DFT results

We ran r2SCAN+rVV10 on a shorted capacitor of tetragonal (P4mm) PbTiO3 (001) between Pt(001) electrodes (17 cation planes thick, ending in TiO2, fcc Pt strained to fit the film, abrupt single-domain model, with Sn in place of all the outermost cations at its top interface, polarized toward the top interface) (remark: the same calculation in HSE06 missed its lab check; carriers spilled into the film in r2SCAN+rVV10, so barriers and fields reflect a pinned band edge, not the interface) and found that its electron barrier (interface that the polarization points away from) is 1.25 eV, its electron barrier (interface that the polarization points toward) is 2.50 eV, its hole barrier (interface that the polarization points away from) is 0.84 eV and its hole barrier (interface that the polarization points toward) is -0.41 eV.
When a short-circuited Cu(111)/wurtzite Al0.67Sc0.33N(0001)/Cu(111) capacitor (8 cation planes thick, ordered alloy with zigzag chains of the rarer cation, fcc Cu strained to fit the film, abrupt single-domain model) is calculated with PBEsol on r2SCAN+rVV10 geometries (remark: the same calculation in HSE06 missed its lab check), the electron barrier (interface that the polarization points away from) is 1.37 eV, the electron barrier (interface that the polarization points toward) is 1.11 eV, the hole barrier (interface that the polarization points away from) is 1.38 eV and the hole barrier (interface that the polarization points toward) is 1.64 eV.